Tl6MnBr8 (Fm-3m) by r2SCAN+U+rVV10 -> mean Bader basin volume (Tl) 33.0 Å³, mean Bader basin volume (Mn) 12.7 Å³, mean Bader basin volume (Br) 37.5 Å³
K2ZnSn (Cmcm) by r2SCAN -> mean Bader basin volume (K) 26.0 Å³, mean Bader basin volume (Zn) 33.6 Å³, mean Bader basin volume (Sn) 56.2 Å³
PbPtTeO6 (P-31c) by r2SCAN shifted to the HSE06 gap -> refractive index at long wavelengths 2.22, electronic permittivity 4.93, refractive index at 589 nm 2.31, birefringence at long wavelengths 0.101, birefringence at 589 nm 0.113, Abbe number 17
Ba2CuPtO6 (P-3m1) by r2SCAN+U -> net moment 0.15 μB/atom
MgFeAlO4 (P4122) by r2SCAN+U shifted to the HSE06 gap -> refractive index at long wavelengths 1.87, electronic permittivity 3.50, refractive index at 589 nm 1.91, birefringence at long wavelengths 0.008, birefringence at 589 nm 0.010, Abbe number 26
Ti4Ni2Pd3 (C2/m) by r2SCAN -> field gradient Vzz (Ni) -2.44 ×10²¹ V/m², field gradient's asymmetry (Ni) 0.80, quadrupole coupling size (Ni) 9.55 MHz, highest NQR line (Ni) 5.27 MHz
Ca6RhBi2 (P-62m) by r2SCAN+rVV10 -> field gradient Vzz (Rh) 3.67 ×10²¹ V/m², field gradient's asymmetry (Rh) 0.00, field gradient Vzz (Bi) -4.41 ×10²¹ V/m², field gradient's asymmetry (Bi) 0.00, quadrupole coupling size (Bi) 45.0 MHz, highest NQR line (Bi) 7.50 MHz
KBa3US6 (R-3c) by r2SCAN+rVV10 -> quadrupole coupling size (Ba) 44.3 MHz, highest NQR line (Ba) 22.2 MHz, field gradient Vzz (S) 0.99 ×10²¹ V/m², field gradient's asymmetry (S) 0.68, quadrupole coupling size (S) 1.66 MHz, highest NQR line (S) 0.891 MHz
Sr2Ti6O11N2 (Cm) by r2SCAN shifted to the HSE06 gap -> refractive index at 589 nm (at 22° from c) 2.27, refractive index at 589 nm (along b) 2.34, refractive index at 589 nm (at 30° from a) 2.49
Ba4ZrAs4 (P42/nmc) by r2SCAN+rVV10 -> mean Bader basin volume (Ba) 30.5 Å³, mean Bader basin volume (Zr) 16.1 Å³, mean Bader basin volume (As) 44.6 Å³
Y4Ir2Cu (R-3m) by r2SCAN -> interband ε2 (0.5 eV) 41, interband ε2 (0.75 eV) 24, interband ε2 (1 eV) 18, interband ε2 (1.25 eV) 19, interband ε2 (1.5 eV) 17, interband ε2 (2 eV) 14
Ba2Au3In4Ga (P-4m2) by r2SCAN -> volume 26.4 Å³/atom